Computed values

In4SSe3 (Pm-3m), +1.5% strain applied along the [111] axis; PBEsol (remark: without LO-TO splitting); highest-frequency Γ mode without LO–TO splitting 155 cm^-1